[DFT (PBEsol)] Cu adatom on Cu(111), ε_biax = −3% (remark: the same calculation in r2SCAN+rVV10 missed its lab check on metal adatoms): adatom binding energy relative to the free atom (negative = bound) = -3.095 eV
[RPBE] isolated Co adatom on a pseudomorphic Pt monolayer on Ru(0001) (remark: the same calculation in r2SCAN+rVV10 missed its lab check on metal adatoms; the added element's arrangement is assumed): adatom binding energy relative to the free atom (negative = bound) = -2.806 eV